Mg2BeCd3Te6 (space group P3m1)
functional: PET-OMat-S (machine-learned potential)
V/N: 33 A^3/atom